First-principles data

| formula | case | theory | remark | length of the shortest adsorbate-to-surface Cl-Ga bond [Å] | length of the shortest adsorbate-to-surface Mo-O bond [Å] | maximum change in Mo–Cl bond length upon adsorption [Å] |
|---|---|---|---|---|---|---|
| MoCl5 adsorbed on bare β-Ga2O3(010) | coverage 0.73 per nm², intact | r2SCAN+rVV10 | partly dissociated, with a bond stretched by over 18%; the gap nearly closes, so it's sensitive to the cell and method; the surface is metastable, as it has a lower form; at best metastable, as a reacted form is lower in r2SCAN+rVV10; a bond of the surface opens | 2.20 | 1.80 | 0.401 |